Crystal & System & Method & Mean length of the stretching bonds [Å] \\
\hline
alpha-cristobalite SiO2 (101) surface carrying 4.9 × 10¹⁴ single silanols/cm² & band of the Si-O stretch of O bonded to Hf and Si (mixed with the Hf-O stretch of O bonded to Hf and Si; one mode per cell) at the reacting site before the step Hf-O-H* + SiMe3(NMe2) → Hf-O-SiMe3* + HNMe2 (earlier: HfCl4 binds at O-H and loses Cl as HCl, then H2O replaces the grafted group's Cl with OH, releasing HCl (three times)), 1.6 nm² cell & rev-vdW-DF2 & 1.621 \\